1. FeYAsS (P4/nmm), spins alternating (001) planes: GGA-PBE lattice constant a 4.457 Å, lattice constant c 7.980 Å, density 5.275 g/cm³, mean distance to the nearest neighbour 2.530 Å
2. ordered Si0.5Ge0.5 (P3m1): GGA-PBEsol lattice constant a 3.914 Å, lattice constant c 19.39 Å, density 3.901 g/cm³, mean distance to the nearest neighbour 2.393 Å, shortest distance from Si to its first shell of neighbours 2.368 Å, longest distance from Si to its first shell of neighbours 2.417 Å